DFT results

r2SCAN+rVV10 predicts that monoclinic CCPS (CuCrP2S6) [No. 14] has an rms vibrational amplitude of Cu in the a direction at 298 K of 0.098 Å, a Cu rms displacement from equilibrium along b, ⟨u_b²⟩^(1/2), at 298 K of 0.097 Å, a u_rms,∥c(Cu, 298 K) of 0.218 Å, an rms vibrational amplitude of Cr in the a direction at 298 K of 0.079 Å, a Cr rms displacement from equilibrium along b, ⟨u_b²⟩^(1/2), at 298 K of 0.079 Å and a u_rms,∥c(Cr, 298 K) of 0.102 Å.
r²SCAN gives rhombohedral zinc gallium aluminum selenide Zn3GaAlSe6 [No. 146] a u_rms,∥c(Se, 298 K) of 0.101 Å and a r.m.s. amplitude of thermal vibration of Se transverse to the c-axis at T = 298 K of 0.102 Å.